First-principles data

cubic BaCrSe₃ (space group Pm3̄m) / AM05 (remark: not the ground state) / volume 24.0 Å³/atom
rock-salt yttrium monosulphide / PBEsol (remark: without LO-TO splitting) / highest zone-center phonon frequency 300 cm-1
monoclinic Nb₂Se (space group C2/m) / PBEsol / formation energy -0.58 eV/atom
Ba2IrS6 (space group Fm-3m) / MACE-MPA-0 (machine-learned potential) / volume 23.6 Å³/atom